Computed values

Compound	Symmetry	Functional	Result
TiV2NbSi8	Pmm2	DFT-r2SCAN	volume 13.7 Å³ per atom
Si3V2CN4	R-3m	DFT-PBE	calculated band gap 0.00 eV